compound & space group & expt. & method & remark & ΔH$_{f}$ [eV per atom] \\
\hline
MoReIrGe & F$\bar{4}$3m, cubic & - & OFR2 & - & 0.28 \\
In2SnGeGa2S6 & Amm2 & - & PET-OMat-S (machine-learned potential) & - & -0.34 \\
Mg$_{5}$SnSe$_{4}$Te$_{2}$ & Pmm2, orthorhombic & - & DFT (r2SCAN) & - & -0.85 \\
Li$_{2}$CaAg$_{2}$Bi$_{2}$ & R$\bar{3}$m, rhombohedral & - & PET-OMAD-S (machine-learned potential) & - & -0.45 \\
YCu7O12 & Im-3 & - & MACE-MPA-0 (machine-learned potential) & - & -0.99 \\
Pb5S2Se2Te & R3m & - & DFT (r2SCAN) & - & -0.63 \\
PdNi6Si4 & P3m1 & - & DFT (r2SCAN) & - & -0.39 \\
NbVI$_{6}$ & P$\bar{3}$1m, trigonal & - & mBEEF & doubtful: it includes the strain energy of another functional's geometry & -0.75 \\
Ca$_{3}$Hg & Cmcm, orthorhombic & Ca3Hg (Pnma): formation enthalpy = -118 kJ/mol (298 K, Knudsen effusion mass spectrometry) & MACE-MPA-0 (machine-learned potential) & - & -0.32 \\
HfMoPtS$_{6}$ & P3m1, trigonal & - & HSE06+D3(BJ) & doubtful: it includes the strain energy of another functional's geometry & -0.95 \\
Ti$_{4}$AlC$_{2}$Se & P$\bar{6}$m2, hexagonal & - & r²SCAN+rVV10 & doubtful: it includes the strain energy of another functional's geometry & -1.01 \\
Pb$_{2}$MgSnS$_{4}$ & R$\bar{3}$m, rhombohedral & - & DFT-PBEsol & - & -0.73 \\
Zn$_{2}$In$_{2}$N$_{2}$SO & Pm, monoclinic & - & MS1 & - & -0.39 \\
Ta$_{2}$Co$_{3}$Cu & R$\bar{3}$m, rhombohedral & - & RPA@r²SCAN & - & -0.05 \\
RuCu$_{2}$Al$_{3}$ & P$\bar{3}$m1, trigonal & - & DFT-PBEsol & - & -0.40 \\
Nb$_{5}$WSi$_{4}$ & P4/mmm, tetragonal & - & DFT (r2SCAN) & - & -0.23 \\
Ti$_{5}$Fe$_{4}$Au & P4/mmm, tetragonal & - & AM05 & - & -0.45 \\
gallium bismuthide (GaBi) & Pm$\bar{3}$m, cubic & - & rMS-RPBEl & - & 0.11 \\
Ti$_{3}$MoSi$_{2}$ & Fmm2, orthorhombic & - & DFT-PBEsol & - & -0.69 \\
W4C3 & R-3m & - & RPA@r²SCAN & - & 0.16 \\
Hf2Zr3N4 & P-3m1 & - & TPSS & - & -1.67 \\
Cd$_{2}$ZnTe$_{3}$ & Immm, orthorhombic & - & OFR2 & doubtful: it includes the strain energy of another functional's geometry & -0.28 \\
Sr$_{3}$NiAs$_{2}$O$_{9}$ & P$\bar{3}$m1, trigonal & - & optB88-vdW & doubtful: it includes the strain energy of another functional's geometry & -2.10 \\
YSc$_{2}$Sb$_{3}$ & I4/mmm, tetragonal & - & vdW-DF-cx & - & -1.07 \\